DFT results

We ran r²SCAN+rVV10 on CuAuTe4 (P2/c) and found that its mean atomic volume is 27 Å³ per atom.

We ran r²SCAN+rVV10 on C6H8Ag2N4O6S (P-1) and found that its 24 component of the elastic stiffness tensor in Voigt notation is -0.4 GPa, its 25 component of the elastic stiffness tensor in Voigt notation is 0.2 GPa, its 26 component of the elastic stiffness tensor in Voigt notation is 10.9 GPa, its 34 component of the elastic stiffness tensor in Voigt notation is -8.1 GPa, its 35 component of the elastic stiffness tensor in Voigt notation is 25.5 GPa and its 36 component of the elastic stiffness tensor in Voigt notation is 7.2 GPa.

We ran GW (G0W0 from r²SCAN) on In5As3Se3 (Pmm2) and found that its computed minimum direct energy gap is 1.04 eV, its spectral weight of the quasiparticle peak at the VBM is 0.72, its QP weight at the CBM is 0.77, its computed band gap including spin-orbit coupling is 1.01 eV and its computed spin-orbit-corrected direct band-gap energy is 1.03 eV.

We ran r²SCAN on pyrochlore Y2Ge2O7 (Fd-3m) and found that its electron effective mass m* is 0.35 m0.

We ran r²SCAN on the In-Ga-Al compound InGa5Al (P4/mmm) and found that its CIELAB lightness L* is 95, its CIELAB red-green coordinate a* is 0.00, its b* coordinate in CIELAB colour space is 0.00 and its chroma (C*_ab) is 0.00.

We ran r²SCAN on the Ca-Pd compound Ca2Pd (Pnma) and found that its mean atomic volume is 27 Å³ per atom.

When cesium lead sulfide (Cs5Pb2S4) (C2/m) is calculated with r²SCAN+rVV10, the CIELAB lightness L* is 49, the CIELAB red-green coordinate a* is 1, the b* coordinate in CIELAB colour space is 0.00 and the chroma (C*_ab) is 1.

We ran r²SCAN on SrMgGe (P-62m) and found that its formation energy per atom is -0.6 eV per atom.